Computed values

rev-vdW-DF2 gives a (110)-oriented LaYAgAl surface [P4mm, No. 99] (7.6 Å thick film) a density of states within about 0.2 eV of the Fermi level of 1.056 states/eV per atom.